Calculated properties

crystal & space group & functional & density [g/cm³] & energy above competing phases [meV/atom] & cohesive energy [eV/atom] & states at Fermi level [per eV per atom] \\
\hline
RuAs2O6 & P42/mnm & r2SCAN & 6.21 & 156 & 4.30 & 0.25 \\